Task: estimate the DD-PBE0 on HSE06 geometries result for Pd on C's site in C [Fd-3m] (charge +1, spin 1/2, about C3v symmetry, nucleus: C with 3 C at 1.49 Å and 1 Pd at 1.86 Å, with the most spin).
Answer: isotropic ¹³C hyperfine coupling constant 58.8 MHz, axial component b of the carbon-13 hyperfine tensor (A∥ = a + 2b) 53.7 MHz and Voronoi spin population of the atom 0.420 electrons